DFT (PBEsol) predicts that Pb2ZrTaO6 [Fm-3m, #225] has a formation energy of -2.30 eV per atom.